At the a collision-limit estimate on ωB97M(2)//PBE0-D3(BJ) level, the gas-phase reaction RhH(PF3)4 → Rh(PF3)4 + H (remark: not checked against measurements) shows a log₁₀ of the upper-bound high-pressure-limit rate coefficient in s⁻¹ at 200 °C of -17.9, a log₁₀ of the upper-bound high-pressure-limit rate coefficient in s⁻¹ at 300 °C of -11.6 and a log₁₀ of the upper-bound high-pressure-limit rate coefficient in s⁻¹ at 400 °C of -7.2.
At the r2SCAN+rVV10 level, the etch step (*O)3SiF + HCl(g) → (*O)2SiClF + *OH (HCl breaking the Si-O back bond) on α-cristobalite SiO2(101) with a surface fluorine density of 4.9 nm⁻² (1.63 nm² cell) shows a vibrational zero-point correction to ΔE‡ with respect to the pre-reaction adsorption complex of 0.03 eV, a zero-point correction to the barrier measured from the separated reactants of 0.05 eV, a zero-point energy correction to the adsorption energy prior to reaction of 0.02 eV and a ZPE(product) − ZPE(separated reactants) of 0.12 eV.